Calculations on TaBSn2 in P3m1 with rSCAN yield a D(E) averaged from about 0.2 eV below to about 0.2 eV above EF of 0.196 states/eV per atom and an average band velocity magnitude at EF of 3.111 10⁵ m/s. Calculations on an isolated sheet of ordered Hf0.5Zr0.5S2 with PBEsol (remark: doubtful) yield an effective mass of electrons of 0.45 m0. Calculations on KAsO2 in Pbcm (+1% biaxial strain in the (100) plane) with PW91 yield a theoretical minimum direct band gap of 3.784 eV. With HSEsol, we obtain for ordered MgGe0.5Si0.5O3 in Cc ([100], [010] shear strain component = +4.5%) a theoretical band gap of 5.4 eV. Calculations on NbV2O6 in P-3m1 (cell parameters taken from NbZr2O6) with PBE+U (remark: doubtful: the average over energy may be far from the value at the Fermi level itself, and can even change the other way) yield a D(E) averaged from about 0.2 eV below to about 0.2 eV above EF of 0.462 states/eV per atom. With MACE-MPA-0+D3(BJ) (machine-learned potential), we obtain for KScSn2O6 in Amm2 a cell volume per atom of 14 Å³/atom. With rev-vdW-DF2, we obtain for Ta3Mn3Sb2 in Pmm2 (ε_biax = +2.4% in the (010) plane) a net spin moment of 0.7 μB per atom. Calculations on HfSnO4 in I41/amd with PBEsol yield a cell volume per atom of 13 Å³/atom.